DFT results

Within SOGGA11, Sr4Cu4Sc3AlN4 (I4mm) (remark: doubtful: it includes the strain energy of another functional's geometry) is found to have a ΔE$_{mix}$ vs. P4/nmm SrCuAlN and P4/nmm SrCuScN of 5.631 meV per atom.